Calculated properties

Within DFT-HSE06, tetragonal Ga2Au2Ce [I4/mmm, No. 139] is found to have a net spin moment of 0.2 μB per atom.

monoclinic MnLi2As2O7 [C2/c, No. 15] was studied in PBE+U, where its net spin moment equals 0.0 μB per atom.